Simulation summary

With PET-OMAD-S (machine-learned potential), we obtain for ordered Rb0.75K0.25I (Pm-3m) a volume of 47.3 Å³ per atom.